Simulation summary

low-density amorphous InGaZnO4 (5.53 g/cm³), O atom (bonded to 2 In and 1 Zn; 3.54 Å from the defect) at an O vacancy (charge 0; the missing O was bonded to 1 Ga and 3 Zn; nearest metals Zn at 1.7 Å, Ga at 1.8 Å, Zn at 2.2 Å, Zn at 3.3 Å and Zn at 3.5 Å) by LAK on r2SCAN geometries (remark: such values missed their lab check; a learned potential made the glass) → ¹⁷O QCC (C_Q) 4.35 MHz
amorphous Ga-Zn-O with Ga:Zn = 5:1, O atom (neighbours Ga at 1.82 Å (which has 5 O), Zn at 1.89 Å (4 O), Zn at 1.99 Å (3 O); 2.48 Å from the defect) at an O vacancy (charge 0; the missing O was bonded to 2 Ga and 2 Zn; nearest metals Zn at 1.6 Å, Ga at 1.6 Å, Zn at 2.2 Å, Ga at 2.3 Å and Ga at 3.2 Å) by LAK on r2SCAN geometries (remark: such values missed their lab check; a learned potential made the glass) → ¹⁷O QCC (C_Q) -4.69 MHz, quadrupolar asymmetry parameter ηQ 0.84
amorphous oxide with a metal composition of In:Ga:Zn = 3:1:1, O atom (bonded to 4 In; 2.88 Å from the defect) at an O vacancy holding one H (charge +1; as H on metal; the missing O was bonded to 3 In and 1 Ga; nearest metals Ga at 1.7 Å, In at 2.3 Å, In at 2.6 Å, In at 2.7 Å and In at 3.3 Å) by r2SCAN (remark: such values missed their lab check; a learned potential made the glass) → ¹⁷O QCC (C_Q) 3.47 MHz, quadrupolar asymmetry parameter ηQ 0.78
amorphous In-Ga-Zn oxide (In:Ga:Zn = 1:3:2), O atom (bonded to 2 Ga and 1 Zn; 2.84 Å from the defect) at interstitial H (charge +1; as a hydroxyl; nearest metals Zn at 2.2 Å, Zn at 2.4 Å, Ga at 2.4 Å, Zn at 2.5 Å and Zn at 2.5 Å) by r2SCAN (remark: such values missed their lab check; a learned potential made the glass) → ¹⁷O QCC (C_Q) 4.50 MHz, quadrupolar asymmetry parameter ηQ 0.42
amorphous oxide with a metal composition of In:Ga:Zn = 1:1:2, O atom (bonded to 1 In, 1 Ga and 2 Zn at 1.88 to 2.31 Å), sample 5, generated by quenching, no defect introduced by r2SCAN (remark: such values missed their lab check; a learned potential made the glass; the sign means little, as η is near 1) → ¹⁷O QCC (C_Q) -3.40 MHz, quadrupolar asymmetry parameter ηQ 0.98
amorphous oxide with a metal composition of In:Ga:Zn = 4:2:3, O atom (bonded to 4 In; 3.17 Å from the defect) at interstitial H (charge +1; as a hydroxyl; nearest metals In at 2.6 Å, In at 2.7 Å, Zn at 2.9 Å, In at 3.2 Å and In at 3.3 Å) by r2SCAN (remark: such values missed their lab check; a learned potential made the glass) → ¹⁷O QCC (C_Q) 2.46 MHz, quadrupolar asymmetry parameter ηQ 0.25
amorphous oxide with a metal composition of In:Ga:Zn = 3:1:2, O atom (bonded to 1 In, 1 Ga and 1 Zn at 1.87 to 2.09 Å), sample 5, generated by quenching, no defect introduced by HSE06 on r2SCAN geometries (remark: such values missed their lab check; a learned potential made the glass) → ¹⁷O QCC (C_Q) 4.00 MHz
amorphous In-Zn oxide (In:Zn = 1:1), O atom (bonded to 3 In and 1 Zn at 1.92 to 2.20 Å), defect-free, quenched sample 3 by r2SCAN with semicore states (remark: such values missed their lab check; a learned potential made the glass) → ¹⁷O QCC (C_Q) -1.16 MHz